{"compound": "MgFe₂O₄ (magnesium ferrite)", "space_group": "I4₁/amd", "system": "uniaxial strain ∥ [100]: -0.8%", "method": "DFT (PBEsol)", "total magnetic moment per atom [μB/atom]": 0.00, "measured": "unstrained MgFe2O4 (spinel, Fd-3m): saturation moment per atom = 0.157 μB (extrapolated to 0 K)"}
{"compound": "ordered W₀.₅Mo₀.₅B₂", "space_group": "P3̄m1", "system": "under biaxial strain of +1.2% in the (0001) plane", "method": "MACE-MPA-0 (machine-learned potential)", "strain energy per atom [meV atom⁻¹]": 5.227, "average of the two in-plane principal stresses (tension taken as positive) [GPa]": 7.396}